Calculated properties

| Formula | Space group | Case | Method | Result |
|---|---|---|---|---|
| rhombohedral CrMn$_3$S$_6$ | #148 | Zn$_\text{Mn}$ defect (site 2 of 2), 1 in 9 | PBEsol+DMFT | largest lasting moment of a d shell in the paramagnet 4.153 μB; largest instantaneous moment of a d shell 4.246 μB |
| monoclinic Co$_2$Ag$_2$Cu$_3$(100) slab | #12 | 8.5 Å film | PBEsol+DMFT | largest lasting moment of a d shell in the paramagnet 1.876 μB; largest instantaneous moment of a d shell 1.949 μB |
| FeCu2Al2In2 | F222 | - | PBEsol+DMFT | largest lasting moment of a d shell in the paramagnet 1.267 μB; largest instantaneous moment of a d shell 1.966 μB; mass enhancement of the quasiparticles 2.629 |
| tetragonal CrFe$_4$Ir$_4$ | #139 | - | PBEsol+DMFT | largest lasting moment of a d shell in the paramagnet 1.573 μB; largest instantaneous moment of a d shell 2.329 μB; mass enhancement of the quasiparticles 2.866 |
| monoclinic IrCo$_4$Ni | #5 | - | PBEsol+DMFT | largest lasting moment of a d shell in the paramagnet 0.772 μB; largest instantaneous moment of a d shell 1.627 μB; mass enhancement of the quasiparticles 1.953 |
| β-trisilicon tetranitride | - | Nb$_\text{Si}$ defect, 8.33% Nb | PBEsol+DMFT | largest lasting moment of a d shell in the paramagnet 0.870 μB; largest instantaneous moment of a d shell 1.613 μB |
| rhombohedral V$_2$CoNiSi$_2$ | #166 | - | PBEsol+DMFT | largest lasting moment of a d shell in the paramagnet 0.904 μB; largest instantaneous moment of a d shell 2.101 μB |
| hexagonal Sc$_3$Hf$_3$MnBi$_2$ | #189 | neutral Va$_\text{Bi}$ defect, 27-atom cell | PBEsol+DMFT | largest lasting moment of a d shell in the paramagnet 0.608 μB; largest instantaneous moment of a d shell 2.050 μB |
| rhombohedral Co$_3$Cu$_2$(10$\bar{1}$1) slab | #166 | 6.4 Å film | PBEsol+DMFT | largest lasting moment of a d shell in the paramagnet 1.468 μB; largest instantaneous moment of a d shell 1.819 μB; mass enhancement of the quasiparticles 3.566 |
| orthorhombic LaYCo$_2$(010) slab | #38 | 4.0 Å film | PBEsol+DMFT | largest lasting moment of a d shell in the paramagnet 0.978 μB; largest instantaneous moment of a d shell 1.618 μB; mass enhancement of the quasiparticles 2.400 |
| tetragonal TiFe$_3$Al$_2$ | #123 | neutral Va$_\text{Al}$ defect, 24-atom cell | PBEsol+DMFT | largest lasting moment of a d shell in the paramagnet 1.241 μB; largest instantaneous moment of a d shell 2.041 μB |
| Mg2PbMnO6 | R3 | Sb substituting for Pb, 1 in 4 | PBEsol+DMFT | largest lasting moment of a d shell in the paramagnet 3.262 μB; largest instantaneous moment of a d shell 3.439 μB |
| cubic RhCo$_7$ | #225 | - | PBEsol+DMFT | largest lasting moment of a d shell in the paramagnet 0.896 μB; largest instantaneous moment of a d shell 1.656 μB |
| triclinic PdPtSn$_2$S$_8$ | #2 | - | PBEsol+DMFT | largest lasting moment of a d shell in the paramagnet 0.000 μB; largest instantaneous moment of a d shell 0.989 μB |
| cubic VCr$_2$Mn(110) slab | #216 | 6.0 Å film | PBEsol+DMFT | largest lasting moment of a d shell in the paramagnet 4.182 μB; largest instantaneous moment of a d shell 4.304 μB |
| tetragonal Sc$_3$RhCo$_2$ | #123 | - | PBEsol+DMFT | largest lasting moment of a d shell in the paramagnet 0.217 μB; largest instantaneous moment of a d shell 1.412 μB; mass enhancement of the quasiparticles 1.411 |